Computed values

When S-atom loss on electron ionization of gaseous WSF4 (products: WF4⁺ + S + 2 e⁻) is calculated with PBE0-D3(BJ)//ωB97X-D3(BJ) (remark: not checked against measurements), the thermochemical threshold energy at 0 K is 13.82 eV.

When the etch step (*O)3SiF + H2O(g) → (*O)2SiF(OH) + *OH (H2O breaking the Si-O back bond) on amorphous SiO2 with a free OH density of 1.4 nm⁻² (attack on the 1.66 Å bond of the Si with pre-reaction bonds to F (1.58 Å) and O (1.62, 1.64, 1.66 Å), in a cell of 1.45 nm²) is calculated with r2SCAN+rVV10 (remark: one patch of a glass that a learned potential made; one site of one small amorphous model; the surface is metastable, as it has a lower form; charges from the smooth valence density), the total Bader charge of the atoms that came from the gas (at the transition state) is -0.05 e and the total Bader charge of the atoms that came from the gas (with the products adsorbed) is -0.11 e.

When the gas-phase reaction Ir(MeCp)(chd) → IrH(chd) + cyclo[C(CH2)CHCHCHCH] (chd: 1,3-cyclohexadiene) is calculated with optB88-vdW//PBE0-D3(BJ) (remark: not checked against measurements), the reaction enthalpy at 298 K is 318.6 kJ/mol.

When the gas-phase reaction SiHMe3 + HF → SiMe3F + H2 is calculated with transition-state theory on r2SCAN-D4//PBE0-D3(BJ) (remark: not checked against measurements; the barrier from the reactants' complex may be much higher), the log10 of the rate per molecule in s⁻¹ under 100 Pa of the co-reactant (200 °C) is -7.6, the log10 of the rate per molecule in s⁻¹ under 100 Pa of the co-reactant (300 °C) is -5.7 and the log10 of the rate per molecule in s⁻¹ under 100 Pa of the co-reactant (400 °C) is -4.4.

When a 3-layer stack of MoSi2N4 in AbBcBbA BcCaCcB CaAbAaC stacking (anion positions in capital letters, lowest atomic plane first) is calculated with DFT (LDA) (remark: not checked against measurements), the spacing between the facing atomic planes of layers 1 and 2 (from the bottom) is 2.997 Å and the spacing between the facing atomic planes of layers 2 and 3 (from the bottom) is 2.997 Å.

We ran PBEsol on HSE06 geometries on Mn on Si's site in 4H-SiC (P63mc) (4H polytype, charge +1, spin 1, on the hexagonal site of Si, about C3v symmetry, nucleus: Mn with 4 C at 1.91 to 1.92 Å, part of the defect and with the most spin) (remark: not checked against measurements; may be spin-contaminated) and found that its quadrupole coupling eQVzz/h of ⁵⁵Mn is 1.84 MHz.

We ran LC-ωPBE-D3(BJ)/SMD//B3LYP-D4 on Si–Si bond rupture by HF in an aqueous medium for silicon modeled as SiH3-SiH3 (3 additional explicit water molecules, 1 M etchant, direct pathway without an adduct, not the lowest path found) (remark: this method missed its lab check) and found that its Gibbs energy barrier at 25 °C (largest rise from the reactants or any minimum reached first) is 124.6 kJ/mol.

We ran a collision-limit estimate on ωB97M(2)//PBE0-D3(BJ) on the gas-phase reaction InF2 → InF + F (remark: not checked against measurements) and found that its log10 of an upper bound on the high-pressure rate constant in s⁻¹ (200 °C) is -11.9, its log10 of an upper bound on the high-pressure rate constant in s⁻¹ (300 °C) is -7.2 and its log10 of an upper bound on the high-pressure rate constant in s⁻¹ (400 °C) is -3.8.

When the gas-phase dissociative electron attachment e⁻ + IrH(PF3)4 → Ir(PF3)4⁻ + H is calculated with PBE0-D3(BJ)//ωB97X-D3(BJ) (remark: not checked against measurements), the thermochemical threshold energy at 0 K is -0.43 eV.

We ran DFT (r2SCAN) on C11b WSi2 (103)[010] symmetric tilt grain boundary containing interstitial H (one solute per 1.00 nm² of boundary area) (remark: not checked against measurements) and found that its Rice-Wang change in the work of separation per solute atom (negative if embrittling) (solute at its most stable site on either fracture surface) is -1.68 eV, its change in the work of separation per area (solute at its most stable site on either fracture surface) is -0.27 J/m² and its free-surface segregation energy from an interstitial site in bulk WSi2 (negative if bound) (solute at its most stable site on either fracture surface) is -1.81 eV.

We ran DFT (r2SCAN) on Zr on Ru's site at the top of the slip by 1/3[-12-10] on (10-10) in ruthenium metal (P63/mmc) (remark: not checked against measurements; the reference site may not be converged) and found that its segregation energy (on the site nearest the fault plane, negative if bound) is -0.998 eV.

We ran hybrid DFT (HSE06) on Cl on O's site in amorphous InGaZnO4 of low density (4.75 g/cm³) (at an O site originally bonded to Zn at 1.95 Å, Zn at 2.00 Å, Zn at 2.05 Å, In at 2.06 Å) (remark: a learned potential made the glass; not checked against measurements; one site in one model; includes a lasting rearrangement of the glass) and found that its reaction energy of filling the O vacancy (negative if favourable) (from ½Cl2, charge 0 when empty and +1 when filled, Fermi level at the conduction band minimum) is -1.81 eV and its reaction energy of filling the O vacancy (negative if favourable) (from ½Cl2, charge +2 when empty and +1 when filled, Fermi level at the conduction band minimum) is -2.14 eV.

We ran optB88-vdW//rev-vdW-DF2 on SiFI* → SiI* + F* on Co/Si-terminated CoSi(100) (remark: not checked against measurements) and found that its reaction energy (each species adsorbed separately) is 0.14 eV.

We ran PBEsol on r2SCAN geometries on an extra Cd atom in amorphous SiO2 (charge 0, mean over cells) (remark: not checked against measurements; a learned potential made the glass) and found that its barrier to migrate 10 Å from its lowest site is 1.20 eV.

When the gas-phase dissociation SnEtCl → SnCl + C2H5 is calculated with B2GP-PLYP-D3(BJ)//ωB97X-D3(BJ) (remark: not checked against measurements), the bond dissociation energy at 0 K is 2.15 eV.

We ran harmonic transition-state theory on rev-vdW-DF2 on the reaction CCHCH(O)CHC* → CCHCHO* + CHC* on Ir(111) (remark: this method missed its lab check on barriers) and found that its log10 of the forward rate constant in s⁻¹ (200 °C) is 5.2, its log10 of the forward rate constant in s⁻¹ (300 °C) is 6.7, its log10 of the forward rate constant in s⁻¹ (400 °C) is 7.8 and its log10 of the backward rate constant in s⁻¹ (300 °C, per site at unit coverages) is 5.7.

We ran DFT (r2SCAN) on interstitial H next to interstitial H in diamond-cubic Ge (Fd-3m) (at the measured lattice, charge 0) and found that its Bader charge of Ge (mean over 4 atoms 2.5 Å from the defect's centre) is 0.03 e, its Bader charge of Ge (mean over 3 atoms 2.8 Å from the defect's centre) is 0.01 e, its Bader charge of Ge (mean over 3 atoms 2.9 Å from the defect's centre) is 0.01 e, its Bader charge of Ge (mean over 4 atoms 4.7 Å from the defect's centre) is 0.00 e and its Bader charge of Ge (mean over 4 atoms 4.9 Å from the defect's centre) is -0.01 e.

We ran B2GP-PLYP-D3(BJ)//ωB97X-D3(BJ) on the gas-phase dissociative ionization e⁻ + MeNH2 → CH3⁺ + NH2 + 2 e⁻ (parent molecule: methylamine) (remark: this method's mean absolute error is over its lab check's limit) and found that its thermochemical threshold energy at 0 K is 13.24 eV.

We ran transition-state theory on rev-vdW-DF2//r2SCAN+rVV10 on the reaction HfCp(NMe2)3 → C11H22HfN3* + H* (by C-H scission; HfCp(NMe2)3 = (cyclopentadienyl)tris(dimethylamido)hafnium) at a full inhibitor layer of trimethoxy(propyl)silane (bound by Si(nPr)(OMe)3 → SiC5H13O2* + CH2O* + ½ H2; 2.0 per nm²), less one molecule per cell, on pristine W(110) (1.48 nm² supercell, gas pressure 10 Pa) (remark: not checked against measurements; assumes that the H is carried off; the reference layer relaxed to a lower form; with estimated vibrations) and found that its log10 of the net rate per site in s⁻¹, ignoring competing reactions (150 °C) is 4.1, its log10 of the net rate per site in s⁻¹, ignoring competing reactions (250 °C) is 3.4 and its log10 of the net rate per site in s⁻¹, ignoring competing reactions (350 °C) is 1.8.

We ran rev-vdW-DF2 with spin-orbit coupling on an antiparallel SnS2 homobilayer with the stacking sequence AbC AcB (under -2% biaxial strain, stacking listed bottom to top, anions in uppercase) (remark: not checked against measurements) and found that its mean electrostatic potential at the upper layer's atoms minus the lower's is 12.8 mV.

We ran LAK on r2SCAN geometries on an O atom (neighbours Zn at 1.93 Å (which has 3 O), Zn at 2.02 Å (4 O), In at 2.17 Å (6 O), In at 2.31 Å (6 O); 2.81 Å from the defect) at an O vacancy (charge +1; the missing O was bonded to 4 Zn; nearest metals Zn at 1.9 Å, Zn at 1.9 Å, Zn at 2.0 Å, Zn at 2.4 Å and Zn at 3.4 Å) in amorphous In-Zn-O with In:Zn = 1:2 (remark: not checked against measurements; a learned potential made the glass; it may ionize in a larger cell; this form is never the stable one in HSE06) and found that its isotropic ¹⁷O hyperfine coupling is -43.4 MHz, its principal ¹⁷O hyperfine value (smallest in size) is -36.0 MHz, its principal ¹⁷O hyperfine value (middle in size) is -36.3 MHz and its principal ¹⁷O hyperfine value (largest in size) is -58.0 MHz.

When attack by H2O2, with retention of its O–O bond, that ruptures the Al–O bond of an AlF2(H2O)-OAl(OH)2(H2O) cluster representing Al2O3 in aqueous medium (3 extra explicit H2O, [etchant] = 1 M, incoming ligand coordinates to the metal first) is calculated with ωB97M-V/SMD//B3LYP-D4 (remark: this method missed its lab check; includes the metal's uptake of water; the metal may hold too few waters; forms with a further bridge, which can be much lower, were left out), the electronic energy of the reactant complex relative to the separated reactants is -90.5 kJ/mol, the electronic energy of the first transition state relative to the separated reactants (Al-O forms) is -82.8 kJ/mol, the electronic energy of the first intermediate relative to the separated reactants (with the bond whole and a new group other than water on the metal) is -89.0 kJ/mol, the electronic energy of the second transition state relative to the separated reactants (2 H transfers) is -55.8 kJ/mol, the electronic energy of the second intermediate relative to the separated reactants (with the bond whole and a new group other than water on the metal) is -71.1 kJ/mol and the electronic energy of the third transition state relative to the separated reactants (Al-O breaks) is -32.4 kJ/mol.

We ran DFT (r2SCAN) on Cl occupying a Ni site at the coincidence-site-lattice Σ9 (221)[1-10] symmetric tilt boundary in CsCl-type NiAl (solute replacing Ni at 2.0 Å from the GB plane, coverage of 1 atom per 0.74 nm²) (remark: not checked against measurements) and found that its segregation energy from a substitutional site in bulk NiAl (negative if bound) is -0.68 eV.

When the gas-phase reaction ReF6 + NH3 → ReF5(NH2) + HF is calculated with CCSD(T)//PBE0-D3(BJ) (remark: not checked against measurements; spin-orbit coupling is treated only roughly), the reaction enthalpy at 298 K is -36.4 kJ/mol.